{"compound": "amorphous InGaZnO4 (cooled at 3 K/ps)", "system": "O atom (neighbours In at 2.16 Å (which has 6 O), In at 2.18 Å (6 O), In at 2.19 Å (6 O); 3.76 Å from the defect) at an O vacancy (charge 0; the missing O was bonded to 2 Ga and 1 Zn; nearest metals Zn at 1.4 Å, Ga at 1.6 Å, Ga at 2.6 Å, Ga at 3.2 Å and Zn at 3.5 Å)", "method": "r²SCAN ΔSCF", "remark": "not checked against measurements; a learned potential made the glass", "core-level O 1s binding-energy shift (relative to its element's mean in the defect-free film) [eV]": -0.78}